hexagonal MoS4Ti (P-6m2) by PBE+D3(BJ) → bulk modulus B 56 GPa
trigonal CrMoN2 (P-3m1), +1.5% uniaxial strain along [1-100] by BLYP → V/N 9.6 Å3/atom
ordered W0.5Mo0.5O3, sheet, +1.6% biaxial strain in its plane by LDA → average electron effective mass 0.67 m_0
GaSc2N3 (P3m1) by PET-MAD-S 1.6 (machine-learned potential) → bulk modulus B 127 GPa